Calculated properties

fluorinated monoclinic HfO2(-111) with a surface F density of 18.3 × 10¹⁴ cm⁻², surface Hf atom (bonded to 4 F and 4 O; 2.3 Å below the adsorbate-free surface's top heavy atom) beside intact adsorbed H2O2, adsorbed at an areal density of 0.76/nm²; r2SCAN+rVV10 (remark: the surface is metastable, as it has a lower form; a bond of the surface opens); shortest Hf–F bond length: 1.95 angstrom; d_max(Hf–F): 2.22 angstrom; shortest Hf–O bond length: 2.08 angstrom; d_max(Hf–O): 2.36 angstrom
h-BN (space group P63/mmc), Al_B–C_B complex, at the measured lattice, charge 0, spin 1/2, about C1 symmetry, nucleus: B with 3 N at 1.42 to 1.48 Å, 2.49 Å from the atom with the most spin; PBEsol on HSE06 geometries; isotropic ¹¹B hyperfine coupling constant: 5.06 MHz; b(¹¹B) (A∥ = a + 2b): 3.72 MHz; boron-11 quadrupole coupling constant (QCC): 3.05 MHz; ∫(ρ↑ − ρ↓) dV over the atom's Voronoi cell: 0.058 electrons
gas-phase dissociative electron attachment e⁻ + SbCl3(PMe3) → SbCl2(PMe3)⁻ + Cl; r2SCAN-D4//ωB97X-D3(BJ) (remark: not checked against measurements); 0 K thermochemical threshold energy: 1.44 eV
hydrogenated amorphous silicon, with 10% H (modelled as H12Si108), reaction Si-H + HBr → Si-Br + H2 of one molecule with one Si-H bond, at one 1.5 Å bond picked for a low product, with the attacked Si bonded to 1 H and 3 Si, and the leaving H to 1 Si; rev-vdW-DF2 on r2SCAN+rVV10 geometries (remark: barely checked against measurements; a learned potential made the glass; some cells of the glass have a lower form; probably about 0.2 eV too low, to judge by coupled cluster on molecules); TS energy (relative to the isolated molecule and bare glass): 0.75 eV
corundum (Al2O3), C_Al–Si_Al complex, ground-state structure at each charge state q; r²SCAN (remark: the supercell may bias an open shell's anisotropy; not checked against measurements); strain derivative of the defect formation energy, dE_f/dε, for biaxial tension in the (001) plane, q = +1, EF at the VBM: 344 meV/%; first derivative of the defect formation energy with respect to tensile strain, [100] uniaxial stress, q = +1, Fermi level pinned at the top of the valence band: 121 meV/%
amorphous In-Ga-Zn oxide (In:Ga:Zn = 10:1:1), O atom (bonded to 4 In at 2.07 to 2.22 Å), defect-free, quenched sample 6; r2SCAN with semicore states (remark: such values missed their lab check; a learned potential made the glass); ¹⁷O quadrupolar coupling constant C_Q: 2.63 MHz
(010) surface of fluorinated β-Ga2O3, 11.6 F atoms/nm², ligand transfer F* + SiBr(CH3)3 → Br* + SiF(CH3)3, which hands Br to a top Ga atom (originally bonded to 3 F and 2 O), 1.37 nm² supercell; r2SCAN+rVV10 (remark: the ligand ends on another atom; the surface is metastable, as it has a lower form); ΔZPE of reaction (separated reactants → separated products): 0.01 eV
initially clean Mo(110) surface with N at a coverage of 4.8 × 10¹⁴ cm⁻², recoil ejection of MoN from the surface, outward kick normal to the surface on all of MoN including shared ligands, 10 Mo-Mo, 1 Mo-N, 2 N-Mo bonds to the surface, Mo 0.94 Å below the highest atom, A = 0.84 nm², T = 0 K; r2SCAN molecular dynamics (remark: this method missed its lab check on differences between elements' cohesive energies; the threshold for a recoil of one of its atoms alone could be quite different); threshold recoil energy (at which the Mo leaves as Mo): 10.7 eV
a free-standing (001) film of 6 cation layers cut from α-PbO2-type (Pbcn) GeO2, indexed on a 4.3 × 5.3 × 4.8 Å cell, 2×1 cell, with 2 HF taken up on each face per 46 Å² cell; r2SCAN+rVV10 (remark: not checked against measurements); interlayer relaxation between cation layers 1 and 2 relative to the bulk (numbered from the surface, averaged over both faces): 0.2 %; interlayer relaxation between cation layers 2 and 3 relative to the bulk (numbered from the surface, averaged over both faces): 0.3 %; interlayer relaxation between cation layers 3 and 4 relative to the bulk (numbered from the surface, averaged over both faces): 0.0 %
gaseous BH(NEtMe), name: (ethylmethylamido)hydridoboron; G0W0@ωB97X-D3(BJ)//ωB97X-D3(BJ) (remark: not checked against measurements); binding energy of occupied level 13, counted from the highest, with levels of like energy grouped: 17.5 eV; binding energy of occupied level 14, counted from the highest, with levels of like energy grouped: 20.4 eV; binding energy of occupied level 15, counted from the highest, with levels of like energy grouped: 22.5 eV; binding energy of occupied level 16, counted from the highest, with levels of like energy grouped: 24.4 eV; binding energy of occupied level 17, counted from the highest, with levels of like energy grouped: 28.4 eV
O-covered W(110) surface, 10.5 oxygen atoms per square nanometer; BEEF-vdW on rescaled rev-vdW-DF2 geometries (remark: the same calculation in rev-vdW-DF2 missed its lab check on pure metals); mean E_ads per O from H2O(g) with release of H2(g), negative for exothermic adsorption: -1.60 eV
CSi (space group P63mc), Si-site P at the Si-core 90° partial (Shockley type, basal plane), 4H polytype, Burgers vector 1/3⟨1-100⟩, line along ⟨11-20⟩, glide plane (0001), core structure: glide set, with the single-period reconstruction, one defect per 12.3 Å of line; r²SCAN; shortest interatomic distance to P at the core in charge state +1: 1.80 angstrom; Löwdin charge on P at the dislocation core in charge state +1: 0.90 e; distance of the lowest-energy site from the dislocation core centre, charge state +1: 1.3 angstrom; excess Voronoi volume, in the undecorated dislocation core, of the lowest-energy site for defect charge +1: 10.5 %
COOH(ads) → CO2(ads) + H(ads) on the Ir(100) surface; harmonic transition-state theory on RPBE//rev-vdW-DF2; log10 of the forward rate coefficient in s⁻¹ at 200 °C: 2.5; log10 of the forward rate coefficient in s⁻¹ at 300 °C: 4.3; log10 of the forward rate coefficient in s⁻¹ at 400 °C: 5.6; log10(k_rev/s⁻¹) at 300 °C, per site at unit coverages: 7.9
free-standing ZrO2 slab (parent phase: polar orthorhombic Pca21, orientation: (101), cation layers: 8), polar axis c, each side gains 1 HCl for every 37 Å² cell, face names follow the film's polarization when cut; r2SCAN on r2SCAN+rVV10 geometries (remark: not checked against measurements; the film left that phase as it relaxed, and what it became depends on the search; sensitive to the arrangement of H); vacuum level difference between the polar faces (positive minus negative): 0.06 eV
diamond cubic Si (space group Fd-3m), S_Si–N_i complex, charge 0, spin 1/2, about Cs symmetry, nucleus: Si with 4 Si at 2.35 to 2.36 Å, 3.87 Å from the atom with the most spin; HSE06 (remark: the cell is far too small for this state); ∫(ρ↑ − ρ↓) dV over the atom's Voronoi cell: 0.010 electrons; s-projected spin magnetization within the atom's PAW sphere: 0.002 electrons; l = 1 component of the spin population in the atom's PAW sphere: 0.001 electrons
gallium zinc oxide (amorphous, 5 Ga per 1 Zn), O atom (bonded to 3 Ga; 3.43 Å from the defect) at an O vacancy (charge +2; the missing O was bonded to 3 Ga; nearest metals Ga at 1.8 Å, Ga at 2.0 Å, Ga at 2.4 Å, Ga at 3.2 Å and Ga at 3.2 Å); LAK on r2SCAN geometries (remark: such values missed their lab check; a learned potential made the glass); ¹⁷O quadrupolar coupling constant C_Q: 4.01 MHz
wurtzite GaN (space group P63mc), Li on Ga's site next to S on N's site, net spin 1 μB at charge 0 and 0 μB at charge -1; HISS; mass-weighted atomic displacement between the relaxed 0 and -1 charge states: 1.91 amu^½ Å; maximum ionic displacement between the 0 and -1 charge states: 0.18 angstrom
MgO (space group Fm-3m), Ga on Mg's site next to N on O's site, charge +1, spin 1/2, about C2v symmetry, nucleus: O with 6 Mg at 2.10 to 2.14 Å, 2.92 Å from the atom with the most spin, mean of 2 alike; DD-PBE0 on HSE06 geometries; isotropic part of the ¹⁷O hyperfine tensor: -12.4 MHz; axial component of the ¹⁷O hyperfine tensor, (A∥ − A_iso)/2: -7.61 MHz; oxygen-17 quadrupole coupling constant (QCC): -0.81 MHz; ∫(ρ↑ − ρ↓) dV over the atom's Voronoi cell: 0.043 electrons
the reaction Al(CH3CH(CH2)CH3)3* + RuCl2(CO)3* → Al(CH3CH(CH2)CH3)3Cl* + RuCl(CO)3* on Al/Ru-terminated RuAl(110); harmonic transition-state theory on r2SCAN+rVV10//rev-vdW-DF2 (remark: the same calculation in rev-vdW-DF2 missed its lab check on barriers; close to its periodic image, so may depend on the cell's size; a much lower path may exist; only an estimate, as no saddle converged; the slab's lower magnetic state isn't used); log10(kf/s⁻¹) at 200 °C, per site at unit coverages: -24.5; log10(kf/s⁻¹) at 300 °C, per site at unit coverages: -17.8; log10(kf/s⁻¹) at 400 °C, per site at unit coverages: -13.1; log10(k_rev/s⁻¹) at 300 °C, per site at unit coverages: -15.3
hydroxylated bixbyite In2O3(111) surface with a bridging OH density of 3.4 nm⁻², reaction O-H* + Ga(NMe2)3 → O-Ga(NMe2)2* + HNMe2 (first ligand exchange), 1.78 nm² supercell; r2SCAN+rVV10 (remark: the path is probably at a poor site); ΔZPE of reaction (separated reactants → separated products): 0.04 eV
aqueous cleavage of the Ge-Ge bond of GeH2-Ge on an edge of a ten-atom cage cut from germanium and capped with H, as on a (100) face (a cluster model of germanium) by HF, with 3 extra explicit water molecules and 1 M etchant, via a direct route with no adduct, other than the lowest route identified; LC-ωPBE-D3(BJ)/SMD//B3LYP-D4 (remark: this method missed its lab check; ωB97M-V's barriers for Ge and SiGe are far above those from measured etch rates); largest free energy barrier at 25 °C measured from the reactants or any preceding minimum: 188.8 kJ mol⁻¹
clean Si0.5Ge0.5(100)-p(2×2) with buckled dimers, C atom (in C8H13Pt; bonded to 3 H and Pt; C-Pt 2.06 Å) of reacted Pt(MeCp)Me3 (split into C8H13Pt (on Ge and Si) and CH3 (on Si)), adsorbed at an areal density of 0.82/nm²; r2SCAN+rVV10 (remark: one random arrangement of the alloy; other products may be lower); shortest C–H bond length: 1.09 angstrom; d_max(C–H): 1.10 angstrom; height along the surface normal, measured from the adsorbate-free slab's topmost heavy atom: 2.2 angstrom
clean GaP(001)-2×4 with mixed dimers, reaction Ga(C2H5)3(g) → Ga(C2H5)2* + C2H5* (dissociative adsorption; Ga(C2H5)2 goes to the P atom and C2H5 to the Ga atom) at the two atoms of one dimer (bare Ga and bare P), 2.36 nm² cell; r2SCAN+rVV10; TS distance between the Ga and P atoms that become bonded: 2.45 angstrom; TS distance between the C and Ga atoms that become bonded: 2.30 angstrom; TS bond length of the Ga–C bond that is cleaved: 2.25 angstrom; minimum possible magnitude of the imaginary frequency at the saddle point: 515 1/cm
gas-phase ligand-exchange reaction Sn(CH3)4 + SiH3N(CH3)2 → Sn(N(CH3)2)(CH3)3 + SiH3CH3; ωB97X-D3(BJ); activation entropy at 298 K and 1 bar relative to the separated reactants on the singlet surface: -204.7 J/(mol K); change in zero-point energy on going from the free reactants to the singlet transition state: 9.8 kJ mol⁻¹
reaction ScCp2Cl* → ScCpCl* + (Cp)* on Al/Sc-terminated Al3Sc(111) precovered with 15.3 Al per nm², supercell area of 2.03 nm²; RPBE//rev-vdW-DF2 (remark: the surface itself rearranges; the layer rearranges into a higher form than its reference, and a lower one may exist; only an estimate, as no saddle converged; it binds differently on the clean surface; DFT didn't follow the whole path; the clean surface's value is doubtful); transition-state destabilization relative to the clean surface, both energies referenced to the gas (positive = less stable): 0.37 eV
interphase-boundary diffusion of Si along coincidence-matched Rh(111)/Al-terminated α-Al2O3(0001), 3:1 heterointerface supercell, azimuthal angle 30°, misfit strain of -2.2% and -2.2% accommodated in Al2O3; r²SCAN (remark: this method missed its lab check; an idealized interface; the cell's two interfaces act on each other across the thin layer); ΔE_sub of Si relative to the most stable Si state there: 0.00 eV; energy of the Si_Rh–V_Rh pair relative to the most stable Si state there: 1.06 eV; energy penalty for Si as an interstitial or interstitialcy relative to its most stable state there: 0.28 eV
Ru(0001) surface with a 1/4 ML p(2×2) oxygen adlayer in hcp hollow sites, C atom (in C6H6, which has no bond to the surface; bonded to H and 2 C; one of 6 alike) of reacted (benzene)(1,3-cyclohexadiene)ruthenium (split into C6H8Ru (on O and Ru) and C6H6 (with no bond to the surface)), adsorbed at an areal density of 0.99/nm²; RPBE ΔSCF on r2SCAN+rVV10 geometries (remark: not checked against measurements; other products may be lower; a charge-transfer final state, so the main line may lie higher); core-level C 1s binding-energy shift (relative to C bonded to H, 2 C and Ru in gaseous Ru(C6H6)(chd), a mean over 6 such atoms, after adding the adsorbate-free surface's work function): -1.03 eV
an extra Pt atom in hydrogenated amorphous silicon nitride (SiN:H) with 20% H, charge 0, mean over cells; r²SCAN (remark: not checked against measurements; the glass is a bond-switching model); diffusion barrier for 10 Å of travel starting at the global-minimum site: 3.42 eV
one extra Ag atom in porous carbon-doped silicon oxide (SiCOH) with two methyl groups for each three Si, charge state q = 0, lowest-energy site per supercell, averaged over supercells; r²SCAN (remark: this method missed its lab check; the glass is a bond-switching model); shortest Ag–X distance (X = any atom): 2.90 angstrom
interstitial H near the interface of HfO2 on Ge(001), 0.2 Å into the amorphous HfO2 from interface 1, the upper (001) face of Ge against HfO2, bonded to 1 O at charge +1, bonded to 1 O at charge -1; HSE06 (remark: one site in one model; a metastable level; includes a wider rearrangement of the stack; the H stays a proton, with its electrons on the stack's own atoms; this method missed its lab check); defect level (0/-1) above EV of germanium: 0.41 eV; depth of the (0/-1) transition level below the Ge conduction band edge: 0.26 eV; (0/-1) charge transition level above the a-HfO2 VBM: 2.30 eV; Ec − E(0/-1), amorphous HfO2: 3.26 eV
Ti(0001)/w-Al0.86Sc0.14N(0001)/Ti(0001) junction in short circuit, 8 cation planes thick, ordered alloy with zigzag chains of the rarer cation, hcp Ti strained to fit the film, single domain, at the interface that the polarization points away from; r2SCAN+rVV10 (remark: not checked against measurements; an interface reacted); N(film)–Ti(electrode) contacts per unit interface area: 41.1 per nm²; shortest distance from a film nitrogen atom to an electrode titanium atom: 2.00 angstrom; average length of interfacial contacts between N atoms of the film and Ti atoms of the electrode: 2.15 angstrom; Al(film)–Ti(electrode) contacts per unit interface area: 32.9 per nm²; shortest distance from a film aluminum atom to an electrode titanium atom: 2.56 angstrom; average length of interfacial contacts between Al atoms of the film and Ti atoms of the electrode: 2.89 angstrom
indium zinc oxide (amorphous, 2 In per 1 Zn), O atom (bonded to 4 In; 3.25 Å from the defect) at an O vacancy (charge 0; the missing O was bonded to 2 In and 1 Zn; nearest metals In at 1.5 Å, In at 1.9 Å, Zn at 2.1 Å, Zn at 3.6 Å and In at 3.6 Å); r²SCAN (remark: not checked against measurements; a learned potential made the glass; includes a lasting rearrangement of the glass; with the core hole its sign may differ); ΔEB(O 1s, initial state) with respect to the pristine-film O average: -0.37 eV; initial-state ΔBE(O 1s) vs. the same atom without the defect: -0.12 eV